Calculated properties

Calculations on SrPtGe (space group Pnma) with r2SCAN meta-GGA yield a shear modulus of 29 GPa and a Young's modulus (Y) of 79 GPa. Calculations on GaAlSnTe (space group Cc) with r²SCAN+rVV10 yield a shear modulus of 26 GPa and a Young's modulus (Y) of 66 GPa. Calculations on FeAl5 (space group I4/mcm) with r2SCAN meta-GGA yield a shear modulus of 54 GPa and a Young's modulus (Y) of 136 GPa. With r2SCAN meta-GGA, we obtain for CuGaI4 (space group I-4) a shear modulus of 7 GPa and a Young's modulus (Y) of 17 GPa. Calculations on Rh2O3(II)-type Fe2O3 with r²SCAN+U yield a shear modulus of 96 GPa and a Young's modulus (Y) of 250 GPa. Experimentally, Fe2O3 (hematite, R-3c) has a shear modulus of 95.2 GPa and a Young's modulus of 200 GPa (approximate). With r²SCAN+U, we obtain for Na3NbO4 (space group Pmn21) a shear modulus of 16 GPa and a Young's modulus (Y) of 44 GPa. With r2SCAN meta-GGA, we obtain for Fe5Pd7 (space group P4/mmm) a shear modulus of 67 GPa and a Young's modulus (Y) of 179 GPa. Calculations on Ba3Mo2O7 (space group I4/mmm) with r²SCAN+U yield a shear modulus of 67 GPa and a Young's modulus (Y) of 172 GPa. Calculations on Magnéli phase V4O7 with r²SCAN+U yield a shear modulus of 92 GPa and a Young's modulus (Y) of 243 GPa. With r²SCAN+rVV10, we obtain for MgRhP (space group P63/mmc) a shear modulus of 14 GPa and a Young's modulus (Y) of 41 GPa. With r2SCAN meta-GGA, we obtain for Y2AlGe3 (space group Pnma) a shear modulus of 45 GPa and a Young's modulus (Y) of 113 GPa. With r2SCAN meta-GGA, we obtain for MgNi4Al8 (space group I4/mmm) a shear modulus of 76 GPa and a Young's modulus (Y) of 192 GPa. With r2SCAN meta-GGA, we obtain for face-centered cubic Zr a shear modulus of 33 GPa and a Young's modulus (Y) of 89 GPa. As measured, Zr (P63/mmc) has a Young's modulus of 92 GPa (polycrystal, 298 K, iodide crystal-bar Zr, static). As measured, Zr (hcp, P63/mmc) has a shear modulus of 35 GPa. Calculations on Y6MnTe2 (space group P-62m) with r2SCAN meta-GGA yield a shear modulus of 32 GPa and a Young's modulus (Y) of 81 GPa. With r²SCAN+rVV10, we obtain for BaAs2P (space group C2/m) a shear modulus of 25 GPa and a Young's modulus (Y) of 62 GPa. With r2SCAN meta-GGA, we obtain for TbNiGe (space group Pnma) a shear modulus of 61 GPa and a Young's modulus (Y) of 155 GPa. Calculations on SbS2 (space group C2/m) with r²SCAN+rVV10 yield a shear modulus of 17 GPa and a Young's modulus (Y) of 42 GPa. Calculations on HfZr7 (space group Immm) with r2SCAN meta-GGA yield a shear modulus of 47 GPa and a Young's modulus (Y) of 121 GPa. Calculations on ScTaGe (space group P4/nmm) with r²SCAN+rVV10 yield a shear modulus of 52 GPa and a Young's modulus (Y) of 139 GPa. Calculations on Mn3OF5 (space group Cmmm) with r2SCAN meta-GGA yield a shear modulus of 34 GPa and a Young's modulus (Y) of 92 GPa. Calculations on Cr(BF4)F (space group C2/c) with r²SCAN+U yield a shear modulus of 7 GPa and a Young's modulus (Y) of 17 GPa. Calculations on K2SiN2 (space group Ibam) with r2SCAN meta-GGA yield a shear modulus of 21 GPa and a Young's modulus (Y) of 55 GPa. Calculations on LiFeP (space group P4/nmm) with DFT (PBEsol) yield a shear modulus of 54 GPa and a Young's modulus (Y) of 133 GPa. With r2SCAN meta-GGA, we obtain for La2Cu5Ge3 (space group P4mm) a shear modulus of 44 GPa and a Young's modulus (Y) of 115 GPa.